| Compound | System | Theory | Remark | Result |
|---|---|---|---|---|
| bare W(110) | reaction [S]* + Mo(CO)6 → [S]Mo(CO)5* + CO at a full inhibitor layer of benzenethiol (bound by PhSH → C6H5* + S* + ½ H2; 2.0 per nm²), 1.48 nm² cell, gas at 10 Pa | transition-state theory on r²SCAN+rVV10 | not checked against measurements; with estimated vibrations | k_B T² d ln k_des/dT for the gaseous product at 250 °C 1.85 eV; lg(A/s⁻¹), desorption of the gaseous product, T = 250 °C 18.0; 250 °C desorption rate constant of the gaseous product, as log10(k/s⁻¹) 0.2 |
| decomposition of SiHCl2* into SiCl2* and H* over Si/Ti-terminated TiSi2(131) in the C54 phase (lattice constants ordered a < b < c) | - | harmonic transition-state theory on r²SCAN+rVV10//rev-vdW-DF2 | the same calculation in rev-vdW-DF2 missed its lab check on barriers; the barrier may be too low, as DFT didn't follow the whole path | log10(k_1/s⁻¹), forward step, T = 200 °C 6.3; log10(k_1/s⁻¹), forward step, T = 300 °C 7.6; log10(k_1/s⁻¹), forward step, T = 400 °C 8.4; log10(k_rev/s⁻¹) at 300 °C, per site at unit coverages 3.2 |